[TM] NiMn3 [Pm-3n]: DOS near E_F (about ±0.2 eV) = 1.265 states/eV per atom
[rVV10] C4H6N2Te4 [P-1], at a pressure of 1 GPa: average volume per atom = 15 Å3/atom
[SOGGA11] RhIrMnHf [F-43m]: bulk modulus B = 181 GPa
[DFT-PBEsol] YCa2SbO6 [Fm-3m] (remark: without LO-TO splitting): top zone-centre optical mode = 846 cm⁻¹